## CsCl-type TlBr in Pm-3m
rVV10 results
TO phonon frequency at Γ: 45.0 1/cm
expt.: zone-centre TO phonon 43 cm⁻¹ (infrared reflectivity oscillator fit)

## pyrochlore La2Hf2O7 in Fd-3m
r2SCAN+D4 results
remark: the highest polar mode's
TO phonon frequency at Γ: 500 1/cm

## ErPO4 in I41/amd
r2SCAN+rVV10 results
remark: the highest polar mode's
TO phonon frequency at Γ: 1069 1/cm

## schafarzikite (FeSb2O4)
r2SCAN+U results
remark: the highest polar mode's
TO phonon frequency at Γ: 695 1/cm

## rock salt barium oxide in Fm-3m
RPBE results
TO phonon frequency at Γ: 48.3 1/cm
expt.: zone-centre TO phonon 146 cm⁻¹

## BiMnO3 in C2/c
BLYP results
remark: the highest polar mode's
TO phonon frequency at Γ: 559 1/cm

## TbPO4 in I41/amd
B3LYP results
remark: the highest polar mode's
TO phonon frequency at Γ: 1043 1/cm

## perovskite rubidium cobalt fluoride
HSEsol results
remark: the highest polar mode's
TO phonon frequency at Γ: 394 1/cm